With DFT (r2SCAN), we obtain for cubic Ag (Fm-3m, cubic) (in tension along [211], other stresses relaxed) (remark: past the first instability in r2SCAN) a minimum Ag–Ag distance at maximum stress among atoms that are neighbors in the unstrained crystal of 2.81 Å and a maximum Ag-Ag distance at maximum stress among pairs that are neighbors at zero strain of 3.27 Å.